When V6WGe (Amm2) is calculated with r²SCAN, the lattice constant a is 4.256 Å, the lattice constant b is 6.013 Å and the lattice constant c is 8.510 Å.
We ran r²SCAN on Hf2Pd2Au(0 0 1) (Cmcm) (9.7 Å thick film) and found that its work function is 4.2 eV.
We ran r²SCAN on the point defect Vac_Ga^{0} (site 2 of 2) in ordered Ga0.75Al0.25As0.5Sb0.5 (C2) (relative to the pure elements, supercell of 32 atoms) and found that its defect formation energy is 2.9 eV.
We ran PBEsol on the point defect S_Te (8-fold site) in Ni6GeTe2 (I4mm) (sublattice concentration 1/8) and found that its density of states within about 0.4 eV of the Fermi level is 0.637 states/eV per atom.
When AgCd2AlO4(1 0 0) (I-42m) (10.1 Å thick film) is calculated with LDA (remark: doubtful: it includes the strain energy of another functional's geometry), the surface energy is 1.4 J/m².
When ScNiSn(1 1 0) (F-43m) (8.6 Å thick film) is calculated with LDA, the work function is 3.7 eV.
We ran r²SCAN on Au4Al(0 0 1) (P2_13) (10.4 Å thick film) and found that its surface energy is 1.0 J/m².
When a neutral Se vacancy (site 3 of 3) in Pb3Se2Te (P2/m) (24-atom cell) is calculated with HSEsol, the calculated widest gap near the Fermi level is 0.518 eV and the calculated gap between filled and empty levels is 0.000 eV.
We ran HSE06 on the point defect S_O (site 2 of 2) in Mg2VO3 (Immm) (sublattice concentration 1/18) and found that its calculated widest gap near the Fermi level is 3.171 eV, its calculated gap between filled and empty levels is 3.171 eV, its net spin moment of the cell is 0.000 μB and its largest spin moment on one atom is 2.359 μB.
When the point defect Ga_Sb^{0} (site 1 of 2) in Ga7As5Sb2 (P1) (relative to the pure elements, supercell of 28 atoms) is calculated with PBEsol (remark: doubtful), the defect formation energy is 1.1 eV.
We ran HSE06+D3(BJ) on InSbTe2S (Cm) and found that its calculated band gap is 0.3 eV.
We ran r²SCAN on a neutral Y vacancy in Y3GaN (Pm-3m) (40-atom cell) and found that its mean outward shift of the defect site's first shell of neighbours is 0.090 Å and its largest shift of a host atom is 0.192 Å.